First-principles data

| Compound | Case | Method | Remark | Binding energy Eb of the aluminum 2p3/2 level with respect to the vacuum level of the surface without adsorbates (calibrated to one measured line) [eV] |
|---|---|---|---|---|
| amorphous Al2O3 with 7.2 OH per nm² | surface Al atom (bonded to 4 O, and to O of the adsorbate; 1.8 Å below the adsorbate-free surface's top heavy atom) beside reacted MeSO3H (split into CH3O3S (on Al) and H (on O)), coverage 0.90 per nm² | HSE06 ΔSCF on r2SCAN+rVV10 geometries | its lab check passed, but had no case like this; one small patch, and a learned potential made the glass; the surface is metastable, as it has a lower form; its calibration, in a metal, may not carry over; other products may be lower | 79.72 |